| Formula | Case | Theory | Remark | Quadrupole coupling C_Q of ⁷¹Ga [MHz] | Field-gradient asymmetry η |
|---|---|---|---|---|---|
| InGaZnO4 in the amorphous state | Ga atom (bonded to 4 O; 2.50 Å from the defect) at an O vacancy holding one H (charge -1; as H on metal; the missing O was bonded to 1 In, 1 Ga and 1 Zn; nearest metals Zn at 2.0 Å, In at 2.1 Å, Ga at 2.2 Å, Ga at 2.6 Å and Ga at 2.9 Å) | r²SCAN | such values missed their lab check; a learned potential made the glass; it may ionize in a larger cell; metals trap two of the electrons, and in HSE06 such forms are almost never as stable as charge +1 | -17.1 | 0.78 |